First-principles data

## brownmillerite Sr2In2O5 (space group Ima2)
DFT-HSE06 results
calculated minimum direct band gap: 2.36 eV
mass per unit volume: 5.75 g/cm³
formation energy with respect to competing phases: 28 meV per atom

## Ti₂VO₅ (space group C2/c, monoclinic)
DFT-HSE06 results
calculated minimum direct band gap: 1.39 eV
mass per unit volume: 4.44 g/cm³
formation energy with respect to competing phases: 18 meV per atom

## Cu₂ZnSnTe₂Se₂ (space group C2, monoclinic)
HSEsol results
calculated minimum direct band gap: 0.66 eV
calculated fundamental gap including spin–orbit effects: 0.50 eV
mass per unit volume: 5.98 g/cm³
formation energy with respect to competing phases: 20 meV per atom

## Rb₂MnSn₃O₈ (space group R3m, rhombohedral)
DFT-HSE06 results
calculated minimum direct band gap: 2.11 eV
mass per unit volume: 4.91 g/cm³
formation energy with respect to competing phases: -5 meV per atom